Calculated properties

According to rev-vdW-DF2, Cu(cyclo[CH2CH2CHCHCH2CHCHCH]) adsorbed on Al/Cu-terminated θ-CuAl2(101) has a d_min(Cu–Al), adsorbate Cu to surface Al of 2.43 Å, a shortest adsorbate-surface Cu-Cu bond length of 2.63 Å, a d_min(C–Al), adsorbate C to surface Al of 2.08 Å, a maximum C-C bond length within the adsorbate of 1.55 Å and a r_max(Cu–C), adsorbate-internal bonds of 2.27 Å.